Simulation summary

1. α-cristobalite SiO2(101) with 4.9 single silanols per nm², intact adsorbed AlMe2(OiPr), coverage 0.61 per nm²: r²SCAN on r²SCAN+rVV10 geometries ΔE_vac relative to the adsorbate-free surface -0.14 eV
2. monoclinic HfO2, hydrogen interstitial complexed with a lanthanum-for-hafnium substitution, net spin 0 μB at charge 0 and 1 μB at charge -1: HISS (remark: one charge is never the lowest (negative U); such values missed their lab check) Franck–Condon energy EFC in final charge state 0, from the ground-state geometry of initial charge state -1 1.10 eV, Huang–Rhys factor for lattice relaxation after the charge-state change -1 → 0, evaluated in charge state 0 27, ħΩ (charge 0, 0/-1 configuration coordinate) 34 meV, ħΩ (charge -1, 0/-1 configuration coordinate) 31 meV
3. bare (0001) face of ruthenium, reaction [CH3O3S]* + Ru(EtCp)2 → EtCp* + [CH3O3S]Ru(EtCp)* (Ru(EtCp)2 = bis(ethylcyclopentadienyl)ruthenium) at a full inhibitor layer of methanesulfonic acid (bound by MeSO3H → CH3SO3* + ½ H2; 5.7 per nm²), 1.57 nm² cell, gas at 10 Pa: transition-state theory on optB88-vdW//r²SCAN+rVV10 (remark: not checked against measurements; a surface atom is drawn up, over an unknown barrier; an inhibitor lifts off the surface, over an unknown barrier; from a constrained structure, not a true saddle; includes a rearrangement of the surface; its electronic state is in doubt; the final products' energy is unknown; with estimated vibrations) log10 of the site-normalized net reaction rate in s⁻¹ at 150 °C, with competing channels neglected -72.4, log10 of the site-normalized net reaction rate in s⁻¹ at 250 °C, with competing channels neglected -58.9, log10 of the site-normalized net reaction rate in s⁻¹ at 350 °C, with competing channels neglected -49.6
4. wurtzite AlN in P63mc, As on N's site, neutral, 1e20 defects/cm³: HSE06 (partly with r²SCAN force constants) + T-matrix and Boltzmann transport (remark: the same calculation in r2SCAN missed its lab check) κ_lat perpendicular to c at 300 K 133 W/mK, κph(300 K) along c 133 W/mK
5. amorphous In-Ga-Zn oxide (In:Ga:Zn = 1:3:2), O atom (neighbours Ga at 1.85 Å (which has 3 O), Zn at 1.91 Å (5 O), Ga at 2.15 Å (5 O), In at 2.28 Å (6 O); 3.18 Å from the defect) at an O vacancy holding one H (charge 0; as H on metal; the missing O was bonded to 2 Ga and 1 Zn; nearest metals Ga at 1.8 Å, Ga at 1.9 Å, Zn at 2.6 Å, Ga at 3.5 Å and Zn at 3.6 Å): HSE06 on r²SCAN geometries (remark: a learned potential made the glass; this form is never the stable one in HSE06) Ns↑ − Ns↓ in the atom's PAW sphere 0.006 electrons, spin-up minus spin-down p occupancy of the atom's PAW sphere 0.047 electrons
6. hydroxylated α-Al2O3(0001) with a bridging OH density of 15.3 nm⁻², band of the bend of OH bonded to two Al (the 2nd highest in wavenumber of 3 such; one mode per cell) at the reacting site before the step O-H* + MoF6 → O-MoF5* + HF, 1.4 nm² cell: r²SCAN+rVV10 (remark: not checked against measurements; less sure, as it couples to atoms that were held) infrared intensity I⊥ (per cell, field perpendicular to the surface plane) 0.0 km/mol
7. substitutional Cl at the O site in a-InGaZnO with In:Ga:Zn = 3:2:1, at an O site originally bonded to Ga at 1.97 Å, In at 2.12 Å, In at 2.19 Å, In at 2.22 Å: r²SCAN (remark: a learned potential made the glass; not checked against measurements; one site in one model) (+/-) CTL below the CBM -1.32 eV
8. fcc Ir in #225, hydrogen interstitial, in the lowest form on its migration path: RPBE (remark: the same calculation in PBEsol missed its lab check) defect relaxation volume 2.7 Å3
9. MoOCl4* dissociation to MoCl4* + O* on C2H5/Mo(110) with 3.6 C2H5 species/nm², 1.12 nm² cell: optB88-vdW//rev-vdW-DF2 (remark: the same calculation in rev-vdW-DF2 missed its lab check on clean surfaces' barriers; the layer rearranges into a higher form than its reference, and a lower one may exist; an adsorbed state may be short-lived; it may split as it lands; the barrier may be too high, as the path starts above the reactants' lowest state) activation barrier relative to the adsorbed reactant 0.50 eV
10. transfer of one bromine atom from adsorbed Mo(NH)Br4 to the Mo/N-terminated β-Mo2N(001) surface to leave adsorbed Mo(NH)Br3: RPBE//rev-vdW-DF2 activation barrier relative to the adsorbed reactant 0.25 eV
11. Lu2MgGe2 in P4/mbm, r2SCAN structure: r²SCAN + SOC + Boltzmann transport with a constant mean free path (remark: the same calculation in r2SCAN missed its lab check) ordinary low-field Hall coefficient RH for B ∥ a at 295 K (negative for electrons) -2.64 ×10⁻¹⁰ m³/C, low-field ordinary RH (295 K, H ∥ c) 16.8 ×10⁻¹⁰ m³/C, direction-averaged initial slope dρ_H/dB of the ordinary Hall resistivity at 295 K (negative if electron-like) 3.85 ×10⁻¹⁰ m³/C
12. Si0.5Ge0.5(100)-(2×1) bearing one H on each dimer atom, following adsorption of 3.3 HF per square nanometre, removal of one surface atom as GeF4(g), 1.23 nm² cell: rev-vdW-DF2//r²SCAN+rVV10 (remark: not checked against measurements; a rebuilt layer, which a real surface needn't reach; an upper bound; one random arrangement of the alloy) removal energy at the easiest site found, with any ligands taken from the surface 5.86 eV